Computed values

- Ga2Te2Se [I41md]: DFT-PBEsol (remark: doubtful: the cell is unstable against strain in DFT) elastic tensor component C11 59.10 GPa, elastic tensor component C12 12.77 GPa, elastic tensor component C13 5.79 GPa, elastic tensor component C33 32.08 GPa, elastic tensor component C44 12.79 GPa
- Ag2SnH6 [P-3m1]: MACE-MPA-0 (machine-learned potential) (remark: doubtful: the cell is unstable against strain in DFT) elastic tensor component C11 -15.84 GPa, elastic tensor component C12 73.68 GPa, elastic tensor component C13 2.55 GPa, elastic tensor component C33 17.68 GPa, elastic tensor component C44 -10.55 GPa
- SnCuAuMg [F-43m]: BEEF-vdW (remark: doubtful: the cell is unstable against strain in DFT) elastic tensor component C11 56.98 GPa, elastic tensor component C12 71.82 GPa, elastic tensor component C44 5.13 GPa
- Fe2LiSi [Fm-3m]: HISS (remark: doubtful) elastic tensor component C11 80.81 GPa, elastic tensor component C12 119.2 GPa, elastic tensor component C44 104.7 GPa